- CsKSn2O3 (space group C2, #5): DFT-HSE06 ΔH_f -1.40 eV atom⁻¹
- CaLaZn (space group I4mm, #107): DFT-HSE06 computed E_gap 0.00 eV
- WTa2S5Te (space group P3m1, #156): rVV10 ΔH_f -0.87 eV atom⁻¹
- GaAl2P3 (space group Imm2, #44), pressurized to 8 GPa: DFT-r2SCAN first-shell P bond distance (max.) 2.309 Å, dilatation ΔV/V -7.302 %